First-principles data

1. ZrTaC2 (space group C2/m), (010) surface, 6.4 Å film: BLYP calculated band gap 0.00 eV
2. orthorhombic SrO3 (space group Aea2): sX-LDA calculated band gap 4.55 eV
3. monoclinic ordered Hf2.75Ti0.25N4 (space group Pm): HISS+SOC calculated band gap 2.38 eV
4. tetragonal Na5AsO4Te (space group P4/nmm): HISS calculated band gap 3.73 eV
5. hexagonal CuYP (space group P-6m2), (11-20) slab, 5.8 Å slab: HISS calculated band gap 0.00 eV
6. cubic FeFr3F6 (space group Fm-3m): sX-LDA calculated band gap 7.14 eV
7. rhombohedral ordered YTe0.5S0.5 (space group R3m), (11-20) slab, 7.9 Å slab: WC calculated band gap 0.00 eV
8. cubic AgS2 (space group Pa-3), (001) slab, 9.2 Å slab: DFT (r2SCAN) calculated band gap 0.00 eV